Calculated properties

Calculations on Rb2Ba2CeO5 (space group C2, no. 5) (temperature: 300) with r2SCAN yield a four-phonon contribution to the total scattering rate of heat-carrying phonons at room temperature (BTE, r2SCAN) of 11 % and a mean free path above which phonons carry half of the heat at room temperature (Boltzmann transport, r²SCAN) of 17.5 nm. Calculations on CaZrO3 (space group R3c, no. 161) (temperature: 300) with r2SCAN yield a four-phonon contribution to the total scattering rate of heat-carrying phonons at room temperature (BTE, r2SCAN) of 5 % and a mean free path above which phonons carry half of the heat at room temperature (Boltzmann transport, r²SCAN) of 44.9 nm. Calculations on Ca2HgF6 (space group P-3m1) (temperature: 300) with r2SCAN+rVV10 yield a four-phonon contribution to the total scattering rate of heat-carrying phonons at room temperature (BTE, r2SCAN) of 9 % and a mean free path above which phonons carry half of the heat at room temperature (Boltzmann transport, r²SCAN) of 7.3 nm. Calculations on Sm2Ge2O7 (space group P21/c) (temperature: 300) with r2SCAN yield a four-phonon contribution to the total scattering rate of heat-carrying phonons at room temperature (BTE, r2SCAN) of 5 % and a mean free path above which phonons carry half of the heat at room temperature (Boltzmann transport, r²SCAN) of 16.2 nm.